HSE12s predicts that gamma′-trinickel aluminide [Pm-3m, No. 221] has a magnetic moment per atom of 0.34 μB per atom. Experimentally, Ni3Al (Pm-3m) has a saturation moment per atom of 0.0575 μB (L12).
r²SCAN+rVV10 gives C18H14O2S2 [P-1] (remark: doubtful) a reciprocal of the direction-averaged inverse hole effective mass of 1.508 mₑ.
DFT (r2SCAN) predicts that Bi2TeO6 [Cmce] (-3% biaxial strain in the (100) plane) has a cell length a of 5.495 Å, a b-axis lattice constant of 16.15 Å, a c of 5.225 Å, a crystallographic density D_x of 9.189 g/cm^3, a mean nearest-neighbor separation of 2.052 Å and a minimum first-shell coordination distance d_min of O of 1.856 Å.
DFT (r2SCAN) gives SrMgZn2In2 [P-3m1, No. 164] a DOS near E_F (about ±0.2 eV) of 0.357 states/eV per atom.
PET-OMAD-S (machine-learned potential) predicts that Zn2PSb3 [Cmc21] has a G_VRH of 17.22 GPa, a Hill Young's modulus E_H of 46.56 GPa, a VRH Poisson's ratio of 0.352, a longitudinal sound velocity v_l (polycrystalline) of 3.720 km/s, a v_t (polycrystal) of 1.778 km/s and a Debye temperature derived from elastic moduli of 199.0 K.
DFT (PBEsol) gives Ti2Si5C7 [R3m] (-2.25% biaxial strain in the (0001) plane, other dimensions held) a reciprocal of the direction-averaged inverse hole effective mass of 0.883 mₑ, an energy relative to the unstrained structure of 19.01 meV atom⁻¹ and a ⟨σ_∥⟩ (tension positive) of -12.74 GPa.
PET-OMAD-S (machine-learned potential) predicts that TaNbVN3 [P3m1, No. 156] (+1% biaxial strain in the (0001) plane) has an atomic volume of 10.1 A^3/atom.
ωB97X gives AlInS3 [R3m, No. 160] (on the lattice of AlInSe3) a theoretical VBM–CBM gap of 6.84 eV.
rVV10 predicts that Sn3Ge [I-42d, No. 122] (on the lattice of Sn3Pb) has a DOS near E_F (about ±0.2 eV) of 0.604 states/eV per atom.
DFT (r2SCAN) predicts that Sn2Pb7Si [Cm, No. 8] has a cell length a of 24.75 Å, a b-axis lattice constant of 4.738 Å, a c of 6.740 Å, a crystallographic density D_x of 7.491 g/cm^3, a mean nearest-neighbor separation of 2.852 Å and a lattice angle β of the conventional cell of 105.7 deg.
DD-PBE0 gives B2PAs [R3m, No. 160] a theoretical smallest valence-to-conduction band gap at the same k-point of 3.520 eV.
DFT (r2SCAN) gives Pb3SeTe2 [I4/mmm] (remark: without LO-TO splitting) a highest Γ-point phonon frequency of 110 cm-1.
DFT (r2SCAN) gives Al2InAs3 [Cmc2_1, No. 36] (+0.75% uniaxial strain along [001]) an energy relative to the unstrained structure of 0.569 meV atom⁻¹ and a uniaxial stress (tension positive) of 0.989 GPa.
DFT (PBEsol) gives TiFe5B2 [Immm, No. 71] (on the lattice of HfFe5B2) a theoretical VBM–CBM gap of 0.00 eV.
DFT-LDA predicts that CrAs2Se6 [R3, No. 146] (+2.4% biaxial strain in the (0001) plane, other dimensions held) (remark: doubtful: the run may have ended in a false, metastable or unconverged electronic or spin state) has a magnetic moment per atom of 0.00 μB per atom.
r²SCAN+rVV10 predicts that O1-nickel dioxide (+1.6% uniaxial strain along [1-100], other dimensions held) (remark: doubtful) has a conduction-band effective mass of 0.77 mₑ.